Calculated properties

Calculations on rhombohedral CaP2Zr in R-3m with TPSS yield an electronic DOS in a window of about ±0.2 eV centered on the Fermi energy of 0.146 states/eV per atom.
With DFT (PBEsol), we obtain for cubic Cu2GaIr in Fm-3m (at 20 GPa) an electronic DOS in a window of about ±0.2 eV centered on the Fermi energy of 0.411 states/eV per atom and a Fermi velocity averaged over the Fermi surface of 7.254 10⁵ m/s.
Calculations on cubic Ba2O6RuTi in Fm-3m with PBE+rVV10L yield an electronic DOS in a window of about ±0.2 eV centered on the Fermi energy of 0.244 states/eV per atom, a near-EF spin polarization of -83.49 % and a maximum atom-resolved spin moment of 1.358 Bohr magnetons.
With revPBE, we obtain for CrMnSTe in P3m1 an electronic DOS in a window of about ±0.2 eV centered on the Fermi energy of 0.505 states/eV per atom, a Fermi velocity averaged over the Fermi surface of 2.710 10⁵ m/s, a near-EF spin polarization of -70.18 % and a maximum atom-resolved spin moment of 3.608 Bohr magnetons.
Calculations on ReMoO6 in P4mm with rSCAN yield an electronic DOS in a window of about ±0.2 eV centered on the Fermi energy of 0.167 states/eV per atom.
Calculations on tetragonal AlAsGa2Sb2 in I-4m2 with DFT (PBE) (remark: doubtful: the k-mesh, or the interpolation on it, may be too coarse) yield an electronic DOS in a window of about ±0.2 eV centered on the Fermi energy of 0.360 states/eV per atom.
With optB88-vdW, we obtain for hexagonal C3Mo2W in P-6m2 (+1% uniaxial strain along [1-100]) an electronic DOS in a window of about ±0.2 eV centered on the Fermi energy of 0.202 states/eV per atom.
With PW91, we obtain for Sr2GaAl2Ge in Pmm2 (+1.5% biaxial strain in the (100) plane) an electronic DOS in a window of about ±0.2 eV centered on the Fermi energy of 0.337 states/eV per atom.
Calculations on Mn2FeCo in Pmm2 (-2% uniaxial strain along [001]) with DFT (PBE) (remark: doubtful) yield an electronic DOS in a window of about ±0.2 eV centered on the Fermi energy of 1.171 states/eV per atom, a Fermi velocity averaged over the Fermi surface of 2.693 10⁵ m/s, an elastic strain energy of 5.604 meV per atom and a uniaxial tensile stress (negative in compression) of -8.866 GPa.
With DFT (r2SCAN), we obtain for rhombohedral HfN5Nb2Zr2 in R3m (-1.6% biaxial strain in the (0001) plane) an electronic DOS in a window of about ±0.2 eV centered on the Fermi energy of 0.322 states/eV per atom and an average in-plane normal stress (+ tensile, − compressive) of -7.534 GPa.
With GFN1-xTB (tight binding), we obtain for rhombohedral CGeSi2 in R3m (+1% biaxial strain in the (0001) plane) an electronic DOS in a window of about ±0.2 eV centered on the Fermi energy of 0.099 states/eV per atom.
With DFT (r2SCAN), we obtain for a freestanding sheet of Hf2Se3Te3Ti (+1.5% biaxial strain in its plane) (remark: doubtful) an electronic DOS in a window of about ±0.2 eV centered on the Fermi energy of 0.149 states/eV per atom.
Calculations on hexagonal BaLu2Zr in P-6m2 with DFT (PBE) yield an electronic DOS in a window of about ±0.2 eV centered on the Fermi energy of 1.174 states/eV per atom and a Fermi velocity averaged over the Fermi surface of 2.588 10⁵ m/s.
With DFT (PBEsol), we obtain for tetragonal InNiSi in I4mm an electronic DOS in a window of about ±0.2 eV centered on the Fermi energy of 0.532 states/eV per atom and a Fermi velocity averaged over the Fermi surface of 7.753 10⁵ m/s.
Calculations on trigonal NaSe6Ti3 in P-3m1 with LDA (VWN) yield an electronic DOS in a window of about ±0.2 eV centered on the Fermi energy of 0.449 states/eV per atom.
Calculations on hexagonal InLa2 in P63/mmc (on the lattice of Gd2In) with revPBE yield an electronic DOS in a window of about ±0.2 eV centered on the Fermi energy of 1.266 states/eV per atom.
With DFT (PBE), we obtain for hexagonal Ge2IrPd2Ru in P-6m2 (on the lattice of Pd2RuNiGe2) an electronic DOS in a window of about ±0.2 eV centered on the Fermi energy of 0.688 states/eV per atom.
With optB88-vdW, we obtain for Sn2ZrNbO6 in Pmm2 an electronic DOS in a window of about ±0.2 eV centered on the Fermi energy of 0.240 states/eV per atom.
With DFT (PBEsol), we obtain for gamma′-AlCu3 (-1% biaxial strain in the (001) plane) an electronic DOS in a window of about ±0.2 eV centered on the Fermi energy of 0.315 states/eV per atom, an elastic strain energy of 2.041 meV per atom and an average in-plane normal stress (+ tensile, − compressive) of -2.626 GPa.
Calculations on SnGe in R3m (+1.6% biaxial strain in the (0001) plane, other dimensions held) with DFT (PBEsol) yield an electronic DOS in a window of about ±0.2 eV centered on the Fermi energy of 0.125 states/eV per atom, an elastic strain energy of 4.880 meV per atom and an average in-plane normal stress (+ tensile, − compressive) of 1.796 GPa.
With DFT (PBEsol), we obtain for orthorhombic FeMn2Pd3 in Cmmm an electronic DOS in a window of about ±0.2 eV centered on the Fermi energy of 0.921 states/eV per atom, a near-EF spin polarization of -63.97 % and a maximum atom-resolved spin moment of 3.673 Bohr magnetons.
Calculations on a freestanding sheet of Hf3S3Se5Ta (+0.5% biaxial strain in its plane) with DFT (r2SCAN) yield an electronic DOS in a window of about ±0.2 eV centered on the Fermi energy of 0.281 states/eV per atom.
With DFT (LDA), we obtain for tetragonal CeOPRu in P4/nmm (at 20 GPa) (remark: doubtful: the average over energy may be far from the value at the Fermi level itself, and can even change the other way) an electronic DOS in a window of about ±0.2 eV centered on the Fermi energy of 0.893 states/eV per atom.
Calculations on orthorhombic ordered Ta0.5Nb0.5ZrSi2 in Pmmm with DFT (PBE) yield an electronic DOS in a window of about ±0.2 eV centered on the Fermi energy of 0.529 states/eV per atom.
With DFT (PBE), we obtain for B2 CoFe an electronic DOS in a window of about ±0.2 eV centered on the Fermi energy of 0.597 states/eV per atom, a Fermi velocity averaged over the Fermi surface of 4.477 10⁵ m/s, a near-EF spin polarization of -49.56 % and a maximum atom-resolved spin moment of 2.925 Bohr magnetons. As measured, it has an ordered moment of 2.9 μB (for Fe, ordered alloy, neutron diffraction and magnetometer).
Calculations on tetragonal CoFe2 in I4/mmm with DFT (PBEsol) (remark: not the ground state; doubtful) yield an electronic DOS in a window of about ±0.2 eV centered on the Fermi energy of 1.758 states/eV per atom and a near-EF spin polarization of 41.80 %.
With SCAN, we obtain for tetragonal FeMnPt6 in P4/mmm (+0.8% biaxial strain in the (100) plane) an electronic DOS in a window of about ±0.2 eV centered on the Fermi energy of 0.588 states/eV per atom, a near-EF spin polarization of 8.63 % and a maximum atom-resolved spin moment of 4.068 Bohr magnetons.
Calculations on trigonal C2MoTi in P3m1 with DFT (r2SCAN) yield an electronic DOS in a window of about ±0.2 eV centered on the Fermi energy of 0.492 states/eV per atom.
Calculations on tetragonal N4PSc5 in I4/m (+1.5% biaxial strain in the (001) plane) with DFT (PBE) yield an electronic DOS in a window of about ±0.2 eV centered on the Fermi energy of 0.062 states/eV per atom, an elastic strain energy of 6.343 meV per atom and an average in-plane normal stress (+ tensile, − compressive) of 5.216 GPa.
Calculations on RuPtPdNi in Pmmm with DFT (LDA) yield an electronic DOS in a window of about ±0.2 eV centered on the Fermi energy of 1.452 states/eV per atom and a Fermi velocity averaged over the Fermi surface of 3.116 10⁵ m/s.
With PBE+D3(BJ), we obtain for trigonal Au2Cu in P-3m1 an electronic DOS in a window of about ±0.2 eV centered on the Fermi energy of 0.290 states/eV per atom and a Fermi velocity averaged over the Fermi surface of 11.27 10⁵ m/s.
With DFT (r2SCAN), we obtain for tetragonal MoN4TiZr2 in I-4m2 (-1% biaxial strain in the (001) plane) an electronic DOS in a window of about ±0.2 eV centered on the Fermi energy of 0.546 states/eV per atom, an elastic strain energy of 4.568 meV per atom and an average in-plane normal stress (+ tensile, − compressive) of -6.886 GPa.